crystal & system & theory & remark & monolayer height, measured from the uncoated surface's highest atom to the molecules' highest atom with H omitted [Å] \\
\hline
bare Ni(111) substrate & ordered monolayer of the phosphonic acid C11H25O3P (R-PO(OH)2 → RPO3H* + ½ H2, R = undecyl), Γ = 3.21 molecules nm⁻², 1/cell & rev-vdW-DF2 & this kind of calculation missed its lab check & 11.2 \\
bare CoSi2(111), ending in a Si-Co-Si trilayer & ordered monolayer of the amine C18H39N (R-NH2 → RNH2*, R = octadecyl), Γ = 5.47 molecules nm⁻², 2/cell & rev-vdW-DF2 & this kind of calculation missed its lab check; not every molecule is bonded to the surface & 25.3 \\
bare WC(0001), ending in W & ordered monolayer of the amine C8H19N (R-NH2 → RNH2*, R = octyl), 4.55 molecules per nm², 1 per cell & rev-vdW-DF2 & this kind of calculation missed its lab check & 10.8 \\
bare W(110) & ordered monolayer of the sulfonic acid C18H38O3S (R-SO3H → RSO3* + ½ H2, R = octadecyl), 4.04 molecules per nm², 2 per cell & rev-vdW-DF2 & this kind of calculation missed its lab check & 19.4 \\